Relaxed structures from a DFT study of Cr on Ta's site at the 1/2⟨111⟩ edge dislocation in Ta (Im-3m)

They can include metastable forms and reference structures, such as a clean host or a free molecule. Learned potentials proposed many of the starting structures, and made any amorphous part.

The defect in the dipole's cell (CrTa413), relaxed in PBEsol with the first 232 atoms held:
414
Lattice="32.7401 0 0 0.522 27.8847 -2.6796 0 0 8.0389" pbc="T T T"
Ta 25.494 17.116 -1.394
Ta 26.711 21.93 -1.378
Ta 26.803 26.438 -1.357
Ta 23.833 26.528 -1.364
Ta 3.021 26.77 -1.357
Ta 28.187 17.083 -1.33
Ta 30.885 17.22 -1.304
Ta 0.838 17.426 -1.303
Ta 29.965 21.97 -1.281
Ta 33.022 22.151 -1.322
Ta 29.767 26.477 -1.339
Ta 32.755 26.607 -1.344
Ta 24.707 19.549 -0.19
Ta 6.184 5.792 -0.051
Ta 9.29 5.956 -0.074
Ta 5.526 10.532 -0.064
Ta 27.271 0.84 -0.009
Ta 24.329 0.877 -0.025
Ta 30.217 0.892 0.003
Ta 0.45 1.016 0.001
Ta 21.366 0.99 -0.026
Ta 3.452 1.175 -0.011
Ta 24.4 5.441 -0.013
Ta 27.278 5.415 -0.011
Ta 30.16 5.448 -0.01
Ta 0.31 5.53 -0.017
Ta 21.514 5.519 -0.007
Ta 3.221 5.647 -0.031
Ta 18.609 5.633 0.006
Ta 15.654 5.775 0.022
Ta 24.496 10.09 -0.008
Ta 27.282 10.057 -0.012
Ta 30.071 10.093 -0.016
Ta 21.73 10.191 0.004
Ta 32.836 10.195 -0.029
Ta 2.827 10.346 -0.049
Ta 18.999 10.337 0.022
Ta 27.287 14.749 -0.013
Ta 24.538 14.805 -0.042
Ta 30.036 14.803 0.017
Ta 32.749 14.962 0.012
Ta 27.296 19.495 -0.019
Ta 25.784 24.198 -0.024
Ta 28.8 24.193 -0.001
Ta 31.823 24.31 0.005
Ta 2.1 24.481 -0.013
Ta 12.561 5.95 0.053
Ta 32.509 19.768 0.077
Ta 29.882 19.544 0.167
Ta 7.46 8.271 1.176
Ta 10.058 8.4 1.231
Ta 26.304 3.124 1.326
Ta 29.222 3.143 1.336
Ta 23.382 3.18 1.318
Ta 32.152 3.226 1.341
Ta 20.44 3.291 1.316
Ta 2.375 3.358 1.334
Ta 17.459 3.445 1.331
Ta 5.379 3.523 1.317
Ta 14.437 3.62 1.349
Ta 8.407 3.675 1.308
Ta 11.422 3.705 1.332
Ta 26.337 7.727 1.329
Ta 29.168 7.74 1.324
Ta 23.509 7.775 1.338
Ta 31.992 7.807 1.313
Ta 2.052 7.918 1.29
Ta 4.8 8.064 1.252
Ta 26.363 12.407 1.323
Ta 29.122 12.422 1.332
Ta 23.611 12.481 1.321
Ta 31.87 12.525 1.331
Ta 1.853 12.686 1.319
Ta 26.391 17.084 1.301
Ta 24.613 21.978 1.26
Ta 27.791 26.436 1.332
Ta 24.826 26.488 1.315
Ta 30.761 26.514 1.341
Ta 1.018 26.662 1.331
Ta 20.7 7.869 1.353
Ta 17.931 8 1.388
Ta 15.235 8.176 1.435
Ta 29.084 17.113 1.366
Ta 31.781 17.29 1.379
Ta 1.737 17.488 1.371
Ta 27.856 21.93 1.352
Ta 31.011 22.037 1.38
Ta 1.268 22.199 1.351
Ta 12.629 8.385 1.503
Ta 25.575 19.501 2.494
Ta 4.202 5.692 2.644
Ta 7.202 5.856 2.614
Ta 10.363 5.958 2.646
Ta 1.011 10.242 2.645
Ta 3.728 10.404 2.624
Ta 6.424 10.602 2.617
Ta 25.45 14.774 2.645
Ta 23.775 24.265 2.647
Ta 28.251 0.848 2.677
Ta 22.357 0.944 2.652
Ta 25.311 0.855 2.658
Ta 31.204 0.927 2.684
Ta 1.449 1.067 2.677
Ta 4.454 1.229 2.664
Ta 25.359 5.426 2.667
Ta 28.238 5.42 2.67
Ta 22.477 5.488 2.669
Ta 31.122 5.47 2.668
Ta 1.277 5.566 2.659
Ta 19.581 5.592 2.681
Ta 16.645 5.724 2.694
Ta 13.601 5.907 2.734
Ta 25.423 10.071 2.669
Ta 28.213 10.061 2.667
Ta 30.996 10.12 2.661
Ta 22.649 10.151 2.679
Ta 19.905 10.285 2.695
Ta 28.207 14.755 2.678
Ta 30.944 14.846 2.698
Ta 0.909 15.026 2.688
Ta 0.666 19.828 2.743
Ta 26.79 24.183 2.664
Ta 29.805 24.215 2.688
Ta 32.833 24.369 2.678
Ta 28.145 19.488 2.77
Ta 30.743 19.623 2.818
Ta 8.321 8.349 3.827
Ta 5.696 8.124 3.917
Ta 25.653 21.937 3.944
Ta 27.276 3.122 4.009
Ta 21.424 3.248 3.995
Ta 24.357 3.154 4
Ta 30.196 3.165 4.017
Ta 0.395 3.265 4.02
Ta 3.371 3.411 4.008
Ta 18.457 3.39 4.005
Ta 6.389 3.582 3.99
Ta 15.448 3.561 4.022
Ta 9.412 3.696 3.997
Ta 12.428 3.689 4.02
Ta 27.281 7.724 4.008
Ta 0.189 7.84 3.988
Ta 21.633 7.833 4.026
Ta 24.45 7.754 4.015
Ta 30.111 7.757 4.001
Ta 2.975 7.963 3.957
Ta 10.906 8.393 4.021
Ta 24.526 12.447 4
Ta 27.283 12.402 4.006
Ta 30.04 12.447 4.013
Ta 21.789 12.573 4.006
Ta 32.78 12.575 4.008
Ta 2.755 12.745 3.994
Ta 27.288 17.072 4.005
Ta 24.593 17.164 3.961
Ta 32.027 22.1 4.046
Ta 28.777 26.449 4.018
Ta 25.816 26.456 3.996
Ta 22.84 26.574 3.997
Ta 31.755 26.557 4.019
Ta 2.019 26.716 4.007
Ta 18.849 7.953 4.055
Ta 16.126 8.109 4.093
Ta 29.986 17.161 4.052
Ta 32.679 17.36 4.059
Ta 28.924 21.933 4.071
Ta 13.497 8.335 4.184
Ta 26.445 19.487 5.234
Ta 26.291 0.843 5.343
Ta 23.344 0.906 5.332
Ta 20.37 1.039 5.337
Ta 26.318 5.417 5.347
Ta 29.198 5.43 5.35
Ta 23.439 5.462 5.347
Ta 32.085 5.498 5.346
Ta 2.246 5.605 5.333
Ta 5.189 5.74 5.317
Ta 8.249 5.922 5.276
Ta 26.352 10.06 5.348
Ta 29.143 10.073 5.346
Ta 31.918 10.155 5.336
Ta 1.921 10.292 5.318
Ta 4.627 10.466 5.299
Ta 23.631 14.848 5.316
Ta 26.367 14.756 5.335
Ta 24.78 24.224 5.327
Ta 29.233 0.866 5.36
Ta 32.195 0.968 5.363
Ta 2.45 1.121 5.352
Ta 20.549 5.554 5.356
Ta 17.63 5.677 5.368
Ta 14.644 5.837 5.394
Ta 11.507 5.959 5.377
Ta 23.571 10.117 5.355
Ta 20.815 10.236 5.369
Ta 29.124 14.773 5.369
Ta 31.848 14.901 5.376
Ta 1.809 15.088 5.364
Ta 27.793 24.181 5.35
Ta 30.811 24.254 5.37
Ta 1.099 24.425 5.352
Ta 29.014 19.499 5.517
Ta 31.619 19.701 5.46
Ta 9.189 8.391 6.52
Ta 3.892 8.011 6.624
Ta 6.586 8.191 6.572
Ta 25.331 3.135 6.682
Ta 28.249 3.129 6.692
Ta 22.405 3.211 6.675
Ta 31.172 3.193 6.699
Ta 1.382 3.31 6.697
Ta 19.451 3.338 6.679
Ta 4.373 3.466 6.682
Ta 16.456 3.501 6.696
Ta 7.401 3.637 6.664
Ta 10.419 3.708 6.684
Ta 13.432 3.663 6.708
Ta 25.393 7.737 6.691
Ta 28.225 7.728 6.686
Ta 22.569 7.802 6.701
Ta 31.052 7.78 6.677
Ta 1.123 7.877 6.66
Ta 19.771 7.909 6.722
Ta 25.444 12.422 6.681
Ta 28.203 12.407 6.689
Ta 22.698 12.524 6.682
Ta 30.956 12.482 6.692
Ta 0.948 12.629 6.683
Ta 3.656 12.804 6.67
Ta 17.023 8.051 6.76
Ta 14.357 8.252 6.83
Ta 11.758 8.401 6.805
Ta 22.799 17.295 -1.402
Ta 20.103 17.492 -1.395
Ta 17.384 17.655 -1.381
Ta 14.64 17.766 -1.353
Ta 11.884 17.901 -1.386
Ta 23.566 22.046 -1.4
Ta 20.574 22.207 -1.375
Ta 17.653 22.328 -1.365
Ta 9.028 22.447 -1.355
Ta 11.921 22.393 -1.391
Ta 20.837 26.682 -1.353
Ta 6.019 26.919 -1.368
Ta 8.981 27.017 -1.366
Ta 3.549 17.6 -1.321
Ta 6.298 17.741 -1.339
Ta 9.081 17.823 -1.349
Ta 3.228 22.284 -1.336
Ta 6.134 22.386 -1.349
Ta 14.775 22.426 -1.345
Ta 17.84 26.845 -1.34
Ta 11.92 27.033 -1.346
Ta 14.864 26.97 -1.335
Ta 8.221 10.733 -0.057
Ta 22.075 19.775 -0.1
Ta 19.35 19.933 -0.066
Ta 13.728 20.135 -0.093
Ta 18.371 1.147 -0.014
Ta 6.457 1.333 -0.024
Ta 15.369 1.308 -0.001
Ta 9.436 1.437 -0.023
Ta 12.394 1.426 -0.001
Ta 16.3 10.521 0.037
Ta 13.612 10.725 0.035
Ta 10.918 10.82 -0.009
Ta 21.823 14.965 -0.038
Ta 2.713 15.147 0.001
Ta 19.124 15.147 -0.025
Ta 5.43 15.32 -0.012
Ta 16.412 15.318 -0.01
Ta 8.173 15.446 -0.018
Ta 10.93 15.509 -0.015
Ta 13.676 15.452 -0.003
Ta 2.494 19.927 0.039
Ta 5.287 20.05 0.011
Ta 8.11 20.131 -0.005
Ta 16.56 20.052 -0.041
Ta 10.93 20.164 0.016
Ta 22.762 24.322 -0.027
Ta 19.751 24.494 -0.007
Ta 5.08 24.622 -0.025
Ta 16.781 24.635 0.004
Ta 8.021 24.719 -0.025
Ta 10.944 24.741 -0.02
Ta 13.847 24.722 -0.002
Ta 20.882 12.628 1.331
Ta 18.176 12.8 1.345
Ta 4.558 12.868 1.307
Ta 7.265 13.048 1.298
Ta 10.002 13.138 1.316
Ta 23.693 17.225 1.28
Ta 21.001 17.431 1.281
Ta 18.291 17.605 1.297
Ta 15.549 17.743 1.317
Ta 7.222 17.773 1.338
Ta 10.004 17.834 1.329
Ta 12.785 17.834 1.326
Ta 21.559 22.16 1.301
Ta 4.199 22.323 1.338
Ta 18.616 22.291 1.313
Ta 7.099 22.415 1.33
Ta 12.85 22.445 1.329
Ta 15.721 22.391 1.327
Ta 9.982 22.462 1.326
Ta 21.838 26.625 1.323
Ta 4.025 26.822 1.318
Ta 18.835 26.787 1.336
Ta 15.85 26.936 1.349
Ta 7.011 26.959 1.31
Ta 9.962 27.035 1.315
Ta 12.899 27.024 1.338
Ta 15.476 12.986 1.359
Ta 12.756 13.124 1.351
Ta 4.46 17.651 1.352
Ta 9.123 10.779 2.63
Ta 22.725 14.903 2.638
Ta 20.022 15.091 2.65
Ta 22.967 19.709 2.558
Ta 20.267 19.885 2.605
Ta 17.494 20.015 2.644
Ta 14.696 20.112 2.629
Ta 19.37 1.093 2.662
Ta 16.369 1.256 2.674
Ta 7.452 1.374 2.654
Ta 10.421 1.449 2.664
Ta 13.384 1.394 2.68
Ta 17.197 10.457 2.713
Ta 14.509 10.663 2.716
Ta 11.815 10.807 2.695
Ta 3.615 15.207 2.677
Ta 17.315 15.262 2.666
Ta 6.338 15.367 2.665
Ta 14.588 15.427 2.679
Ta 9.088 15.471 2.663
Ta 11.846 15.495 2.672
Ta 3.419 19.972 2.707
Ta 6.222 20.083 2.69
Ta 9.054 20.148 2.683
Ta 11.901 20.161 2.74
Ta 20.748 24.437 2.665
Ta 3.099 24.531 2.662
Ta 17.763 24.589 2.683
Ta 6.06 24.663 2.653
Ta 8.992 24.742 2.658
Ta 14.816 24.683 2.685
Ta 11.911 24.751 2.668
Ta 19.076 12.742 4.02
Ta 5.457 12.931 3.983
Ta 16.376 12.925 4.034
Ta 8.172 13.088 3.979
Ta 10.922 13.148 4.008
Ta 13.666 13.093 4.037
Ta 21.9 17.365 3.957
Ta 2.641 17.546 4.045
Ta 19.197 17.554 3.972
Ta 5.375 17.697 4.027
Ta 16.459 17.701 3.99
Ta 8.143 17.802 4.019
Ta 10.922 17.829 4.002
Ta 13.684 17.871 4.038
Ta 22.553 22.109 3.972
Ta 2.252 22.243 4.028
Ta 19.59 22.248 3.989
Ta 5.165 22.359 4.014
Ta 8.057 22.436 4.011
Ta 13.776 22.37 4.048
Ta 16.676 22.356 4.004
Ta 10.927 22.475 4
Ta 19.836 26.734 4.011
Ta 5.022 26.874 3.994
Ta 16.841 26.89 4.023
Ta 7.994 26.997 3.992
Ta 10.941 27.038 4.004
Ta 13.88 26.998 4.021
Ta 23.843 19.631 5.202
Ta 17.371 1.2 5.35
Ta 5.458 1.283 5.338
Ta 8.446 1.411 5.334
Ta 7.321 10.673 5.3
Ta 10.02 10.81 5.326
Ta 20.924 15.029 5.325
Ta 18.22 15.208 5.339
Ta 7.256 15.413 5.343
Ta 10.01 15.491 5.348
Ta 21.173 19.834 5.272
Ta 18.409 19.976 5.31
Ta 15.546 20.083 5.327
Cr 12.817 20.154 5.344
Ta 21.752 24.383 5.338
Ta 4.093 24.579 5.338
Ta 7.045 24.692 5.335
Ta 9.97 24.749 5.344
Ta 11.408 1.445 5.353
Ta 14.377 1.354 5.361
Ta 18.096 10.395 5.388
Ta 15.403 10.592 5.397
Ta 12.712 10.776 5.389
Ta 4.521 15.264 5.352
Ta 15.502 15.37 5.351
Ta 12.762 15.487 5.354
Ta 1.577 19.88 5.411
Ta 4.353 20.013 5.377
Ta 7.181 20.11 5.361
Ta 10.074 20.157 5.356
Ta 18.752 24.543 5.356
Ta 12.878 24.733 5.353
Ta 15.796 24.665 5.358
Ta 19.979 12.683 6.695
Ta 17.278 12.859 6.708
Ta 6.36 12.995 6.659
Ta 14.573 13.046 6.719
Ta 9.086 13.121 6.665
Ta 11.84 13.144 6.7

The defect in the perfect supercell (CrTa215), relaxed in PBEsol with the first 40 atoms held:
216
Lattice="22.7373 0 0 11.3687 20.8855 4.0194 0 0 8.0389" pbc="T T T"
Ta 14.211 0 0
Ta 15.158 0 2.68
Ta 15.158 9.283 2.68
Ta 9.474 13.924 2.68
Ta 12.316 13.924 2.68
Ta 15.158 13.924 2.68
Ta 18 13.924 2.68
Ta 14.211 2.321 4.019
Ta 14.211 6.962 4.019
Ta 14.211 11.603 4.019
Ta 22.737 16.244 4.019
Ta 25.58 16.244 4.019
Ta 28.422 16.244 4.019
Ta 13.263 0 5.359
Ta 13.263 9.283 5.359
Ta 10.421 13.924 5.359
Ta 13.263 13.924 5.359
Ta 16.106 13.924 5.359
Ta 18.948 13.924 5.359
Ta 24.632 18.565 5.359
Ta 27.474 18.565 5.359
Ta 12.316 11.603 6.699
Ta 15.158 11.603 6.699
Ta 20.843 16.244 6.699
Ta 23.685 16.244 6.699
Ta 26.527 16.244 6.699
Ta 29.369 16.244 6.699
Ta 14.211 9.283 8.039
Ta 11.369 13.924 8.039
Ta 14.211 13.924 8.039
Ta 17.053 13.924 8.039
Ta 25.58 18.565 8.039
Ta 13.263 11.603 9.379
Ta 16.106 11.603 9.379
Ta 21.79 16.244 9.379
Ta 24.632 16.244 9.379
Ta 27.474 16.244 9.379
Ta 30.316 16.244 9.379
Ta 23.685 18.565 10.719
Ta 26.527 18.565 10.719
Ta 8.52 0.004 0.001
Ta 17.056 0.002 0
Ta 4.74 2.318 1.347
Ta 7.573 2.326 1.335
Ta 10.416 2.322 1.338
Ta 13.262 2.322 1.338
Ta 16.109 2.322 1.341
Ta 18.957 2.326 1.34
Ta 21.807 2.33 1.339
Ta 1.924 2.396 1.303
Ta 4.741 6.963 1.345
Ta 16.109 6.961 1.341
Ta 18.957 6.957 1.34
Ta 21.806 6.953 1.338
Ta 3.761 4.641 2.608
Ta 0.955 0.023 2.674
Ta 3.785 0.013 2.682
Ta 6.628 0.004 2.681
Ta 9.472 0.001 2.68
Ta 12.315 0.001 2.679
Ta 18.004 0.003 2.679
Ta 20.848 0.004 2.678
Ta 6.618 4.641 2.669
Ta 9.467 4.641 2.673
Ta 12.313 4.641 2.678
Ta 15.16 4.642 2.679
Ta 18.008 4.642 2.682
Ta 20.856 4.642 2.679
Ta 23.688 4.641 2.704
Ta 6.628 9.279 2.681
Ta 9.472 9.281 2.68
Ta 12.315 9.281 2.68
Ta 18.004 9.28 2.679
Ta 20.849 9.278 2.676
Ta 23.694 9.259 2.674
Ta 26.524 9.27 2.68
Ta 20.843 13.923 2.679
Ta 23.686 13.92 2.679
Ta 26.526 13.919 2.679
Ta 29.367 13.921 2.68
Ta 2.842 2.338 4.02
Ta 5.675 2.329 4.021
Ta 8.516 2.324 4.017
Ta 11.364 2.322 4.018
Ta 17.058 2.323 4.02
Ta 19.905 2.324 4.021
Ta 22.747 2.329 4.019
Ta 25.58 6.944 4.019
Ta 5.675 6.954 4.019
Ta 8.516 6.958 4.018
Ta 11.363 6.96 4.018
Ta 17.058 6.961 4.02
Ta 19.905 6.959 4.021
Ta 22.747 6.954 4.017
Ta 8.523 11.601 4.02
Ta 11.366 11.602 4.02
Ta 17.055 11.602 4.019
Ta 19.899 11.6 4.019
Ta 22.74 11.598 4.016
Ta 25.58 11.593 4.019
Ta 28.42 11.598 4.022
Ta 11.37 16.248 4.018
Ta 14.21 16.25 4.019
Ta 17.051 16.248 4.02
Ta 19.895 16.245 4.019
Ta 31.264 16.245 4.02
Ta 4.734 4.642 5.334
Ta 1.897 0.013 5.358
Ta 4.728 0.024 5.365
Ta 7.572 0.004 5.362
Ta 10.418 0.003 5.359
Ta 16.107 0.002 5.359
Ta 18.95 0.001 5.359
Ta 21.794 0.003 5.358
Ta 7.565 4.641 5.36
Ta 10.414 4.641 5.356
Ta 13.262 4.641 5.359
Ta 16.109 4.642 5.36
Ta 18.954 4.641 5.366
Ta 21.804 4.642 5.37
Ta 24.66 4.641 5.431
Ta 7.573 9.278 5.361
Ta 10.417 9.279 5.36
Ta 16.107 9.281 5.36
Ta 18.949 9.281 5.358
Ta 21.793 9.278 5.357
Ta 24.637 9.269 5.357
Ta 27.466 9.259 5.364
Ta 7.578 13.923 5.36
Ta 21.792 13.922 5.358
Ta 24.633 13.919 5.36
Ta 27.474 13.92 5.36
Ta 10.424 18.57 5.359
Ta 13.265 18.577 5.359
Ta 16.104 18.575 5.361
Ta 18.947 18.565 5.361
Ta 21.789 18.566 5.36
Ta 30.319 18.568 5.359
Ta 6.615 2.329 6.701
Ta 9.465 2.325 6.699
Ta 12.312 2.321 6.697
Ta 15.159 2.322 6.7
Ta 18.005 2.322 6.701
Ta 20.849 2.326 6.704
Ta 23.681 2.32 6.694
Ta 3.759 2.397 6.736
Ta 3.76 6.886 6.735
Ta 6.615 6.952 6.699
Ta 9.464 6.956 6.699
Ta 12.312 6.961 6.697
Ta 15.159 6.961 6.7
Ta 18.005 6.961 6.701
Ta 20.848 6.957 6.704
Ta 23.681 6.964 6.692
Ta 6.628 11.598 6.7
Ta 9.471 11.6 6.699
Ta 18.001 11.602 6.699
Ta 20.844 11.603 6.698
Ta 23.687 11.593 6.698
Ta 26.526 11.591 6.699
Ta 9.475 16.245 6.699
Ta 12.317 16.248 6.698
Ta 15.157 16.25 6.699
Ta 17.999 16.246 6.7
Ta 0.007 0.01 8.04
Ta 2.842 0.022 8.039
Ta 5.677 0.01 8.038
Ta 11.366 0.002 8.038
Ta 19.901 0.005 8.039
Cr 2.842 4.641 8.039
Ta 5.596 4.641 8.033
Ta 8.502 4.641 8.036
Ta 11.362 4.641 8.037
Ta 14.211 4.641 8.039
Ta 17.06 4.642 8.04
Ta 19.919 4.642 8.041
Ta 22.825 4.641 8.044
Ta 5.678 9.272 8.037
Ta 8.521 9.277 8.039
Ta 11.366 9.28 8.038
Ta 17.056 9.281 8.04
Ta 19.901 9.278 8.038
Ta 22.745 9.273 8.04
Ta 25.58 9.26 8.038
Ta 8.526 13.923 8.039
Ta 19.896 13.923 8.039
Ta 22.739 13.92 8.038
Ta 25.58 13.918 8.039
Ta 28.42 13.92 8.04
Ta 11.37 18.57 8.036
Ta 14.211 18.575 8.039
Ta 17.05 18.569 8.043
Ta 19.892 18.568 8.039
Ta 22.736 18.566 8.04
Ta 28.424 18.566 8.038
Ta 31.267 18.567 8.038
Ta 24.662 6.886 9.342
Ta 7.573 6.957 9.373
Ta 10.416 6.96 9.376
Ta 13.263 6.961 9.377
Ta 7.578 11.602 9.379
Ta 10.42 11.602 9.379
Ta 18.951 11.601 9.379
Ta 21.794 11.598 9.377
Ta 24.634 11.59 9.379
Ta 27.473 11.593 9.379
Ta 10.423 16.246 9.378
Ta 13.264 16.249 9.379
Ta 16.104 16.248 9.379
Ta 18.947 16.245 9.379
Ta 12.317 18.575 10.717
Ta 15.157 18.578 10.718
Ta 17.997 18.57 10.72
Ta 20.84 18.567 10.718
Ta 29.37 18.566 10.719
Ta 32.212 18.566 10.718
